Compound & System & Method & Remark & Result \\
\hline
orthorhombic Hf0.5Zr0.5O2 sandwiched between W(001) electrodes with 6.0 additional O atoms/nm² & Zr atom (bonded to 6 O at 2.07 to 2.25 Å and 1 F at 2.13 Å; bonded to the added F; 2.8 Å into the orthorhombic Hf0.5Zr0.5O2 from the electrode's outer plane that the polarization points towards) at F on O's site (2.4 Å into the orthorhombic Hf0.5Zr0.5O2 from the electrode's outer plane that the polarization points towards) in a stack & r2SCAN ΔSCF & atoms' shifts narrowly missed their lab check; one small model of the interface; the stack has a lower, rebuilt form; without the defect, a final state screened by an electron from the metal, up to 1 eV under the poorly screened one; a final state screened by an electron from the metal, up to 1 eV under the poorly screened one & ΔBE (Zr 3d, same atom, with defect minus without) 0.14 eV \\
baddeleyite (zirconia) & substitutional Al on the Zr site paired with substitutional Al on the Zr site (Al_Zr–Al_Zr), charge 0, atom: Zr with 6 O at 2.00 to 2.26 Å, 3.6 Å from the defect & HSE06 ΔSCF on r2SCAN geometries & such values missed their lab check, which had only other elements & Zr 3d binding energy shift with respect to the pristine bulk 0.03 eV \\